First-principles data

bare θ-TaN(0001), ending in Ta, surface Ta atom (bonded to H and 3 N, and to O of the adsorbate; level with the adsorbate-free surface's top heavy atom) beside reacted acetic acid (split into C2H3O (on Ta), O (on Ta) and H (on Ta)), at a coverage of 1.12/nm² | r²SCAN+rVV10 (remark: the surface is metastable, as it has a lower form; other products may be lower) | tantalum–hydrogen bond length 2.09 angstrom | minimum Ta–N bond length 2.23 angstrom | largest bond length d(Ta–N) 2.26 angstrom | Ta–O bond length to the adsorbate 2.05 angstrom